{"compound": "TiN(111), with a full layer of O in the places of the next N, and H on one O in three", "system": "reaction C5H13O2Si* + H2 → C5H14O2Si + H* at a full inhibitor layer of trimethoxy(propyl)silane (bound by Si(nPr)(OMe)3 + H* → SiC5H13O2* + CH4O; 1.8 per nm²), 1.62 nm² cell", "method": "r²SCAN+rVV10", "length of the new H-O bond in the product [Å]": 0.96}
{"compound": "amorphous MoO3 with 4.1 OH per nm² (a model of molybdenum's native oxide), carrying the product of Mo(MeCp)(CO)2(NO) → Mo(MeCp)(CO)(NO)* + CO", "system": "reaction Mo(MeCp)(CO)(NO)* + H2 → MoH(MeCp)(CO)(NO)* + H* (with that H on an atom that held the fragment, with further changes of bonds), cell footprint 1.46 nm²", "method": "r²SCAN+rVV10", "remark": "one patch of a glass that a learned potential made; other bonds change too; the precursor's own reaction is doubtful", "length of the new H-O bond in the product [Å]": 1.00, "length of the new Mo-H bond in the product [Å]": 1.87}
{"compound": "a-SiO2 (4.1 OH/nm²)", "system": "reaction C6H15Si* + H2 → C6H16Si + H* at a full inhibitor layer of butyl(dimethylamino)dimethylsilane (bound by SiMe2(nBu)(NMe2) + H* → SiC6H15* + C2H7N; 2.1 per nm²), cell footprint 1.45 nm²", "method": "r²SCAN+rVV10", "remark": "one patch of a glass that a learned potential made; the slab has a lower form", "length of the new H-O bond in the product [Å]": 0.96}
{"compound": "molybdenum (110) surface with an ordered (2×1) oxygen adlayer in three-fold hollows at half-monolayer coverage", "system": "reaction C4H9S* → C4H8 + S* + H* at a full inhibitor layer of butanethiol (bound by BuSH → C4H9S* + ½ H2; 5.0 per nm²), cell footprint 1.82 nm²", "method": "r²SCAN+rVV10", "length of the new H-O bond in the product [Å]": 0.96}
{"compound": "a-HfO2 (6.7 OH/nm²)", "system": "reaction C3H4F3S* → C3H3F3 + S* + H* at a full inhibitor layer of CF3C2H4SH (bound by CF3C2H4SH + OH* → C3H4SF3* + H2O; 3.3 per nm²), cell footprint 1.19 nm²", "method": "r²SCAN+rVV10", "remark": "one patch of a glass that a learned potential made", "length of the new H-O bond in the product [Å]": 0.97}
{"compound": "hydroxylated monoclinic ZrO2(-111), with 4.5 bridging OH per nm², carrying the product of O-H* + Ru(cymene)(chd) → O-Ru(cymene)(chd·H)*", "system": "reaction Ru(cymene)(chd·H)* + H2 → RuH(cymene)(chd·H)* + H* (with that H on an atom that held the fragment), cell footprint 1.33 nm²", "method": "r²SCAN+rVV10", "length of the new H-O bond in the product [Å]": 0.98, "length of the new Ru-H bond in the product [Å]": 1.75}
{"compound": "amorphous TiO2 with 4.1 OH per nm², carrying the product of O-H* + Ru(dmpd)2 → O-Ru(dmpd)* + Hdmpd", "system": "reaction Ru(dmpd)* + H2 → RuH(dmpd)* + H* (with that H on an atom that held the fragment), 1.46 nm² cell", "method": "r²SCAN+rVV10", "remark": "one patch of a glass that a learned potential made; the precursor's own reaction is doubtful", "length of the new H-O bond in the product [Å]": 0.96, "length of the new Ru-H bond in the product [Å]": 1.63}
{"compound": "Si0.5Ge0.5(100), with OH on each dimer's Si and H on its Ge, on alternate sides of the row", "system": "reaction O-H* + MoO2Cl2 → O-MoOCl2(OH)*, 1.22 nm² cell", "method": "r²SCAN+rVV10", "remark": "one random arrangement of the alloy", "length of the new H-O bond in the product [Å]": 0.97, "length of the new Mo-O bond in the product [Å]": 1.92}
{"compound": "wurtzite CoO(0001) with 5.7 bridging OH per nm² (a model of native cobalt oxide)", "system": "reaction Mo(cht)(CO)3 → C10H7MoO3* + H* (by C-H scission, and then H2O leaves to the gas, taking the surface's OH with it; Mo(cht)(CO)3 = tricarbonyl(cycloheptatriene)molybdenum), cell footprint 1.40 nm²", "method": "r²SCAN+rVV10", "length of the new H-O bond in the product [Å]": 0.96, "length of the new C-Co bond in the product [Å]": 2.00}